{"formula": "c-boron monophosphide", "measured": "band gap = 2.0 eV (adamantine, 300 K)", "xc": "DD-PBE0", "calculated band-gap energy [eV]": 1.83}
{"formula": "SnPbInI₇", "sg": "Cm, #8", "xc": "HSEsol", "calculated band-gap energy [eV]": 2.06}
{"formula": "SrMgAgAl₂", "sg": "Imm2, #44", "xc": "HSE06", "calculated band-gap energy [eV]": 0.00}
{"formula": "CoNi₃Ag₂", "sg": "P2/m, #10", "xc": "PBEsol", "calculated band-gap energy [eV]": 0.00}
{"formula": "RhCu₃", "sg": "Pmmm, #47", "case": "using the AuCu₃ cell parameters", "xc": "HSE06", "calculated band-gap energy [eV]": 0.00}
{"formula": "GeInSbSe", "sg": "P3m1, #156", "case": "using the GeGaSbSe cell parameters", "xc": "B3PW91", "calculated band-gap energy [eV]": 0.98}
{"formula": "CsRbCa2As2", "sg": "P4mm", "xc": "r²SCAN", "calculated band-gap energy [eV]": 1.76}
{"formula": "TiSn₃S₆Se₂", "sg": "C2/m, #12", "case": "using the HfSn₃S₆Se₂ cell parameters", "xc": "evGW0@r2SCAN", "calculated band-gap energy [eV]": 1.23}
{"formula": "CaMg3As2N6", "sg": "P1", "xc": "HSE06", "calculated band-gap energy [eV]": 3.91}
{"formula": "iron(IV) fluoride (FeF₄)", "sg": "Cmmm, #65", "xc": "LC-ωPBE", "remark": "not the ground state", "calculated band-gap energy [eV]": 8.24}
{"formula": "Mg₃CdO₄", "sg": "P3m1, #156", "case": "using the Mg₃ZnO₄ cell parameters", "xc": "PBEsol", "calculated band-gap energy [eV]": 1.23}
{"formula": "La₃O₄I", "sg": "P4/mmm, #123", "case": "using the La₃O₄At cell parameters", "xc": "r²SCAN", "calculated band-gap energy [eV]": 3.38}
{"formula": "Ca₂Ga₄Se₃S₅", "sg": "Pm, #6", "xc": "HSE06", "calculated band-gap energy [eV]": 3.32}
{"formula": "PbCd4Se5", "sg": "Imm2", "case": "+5.4% shear strain between [100] and [010]", "xc": "HSE06", "calculated band-gap energy [eV]": 1.90}
{"formula": "TiSnO₄", "sg": "I-4m2, #119", "case": "+4.5% equibiaxial strain in (001), other strain components zero", "xc": "HSE06", "calculated band-gap energy [eV]": 3.67}
{"formula": "orthorhombic LaGaO3", "sg": "Pnma", "case": "+1.5% shear strain between [001] and [010]", "measured": "unstrained LaGaO3 (orthorhombic perovskite, Pnma): band gap = 4.4 eV", "xc": "DD-RSH-CAM", "calculated band-gap energy [eV]": 6.75}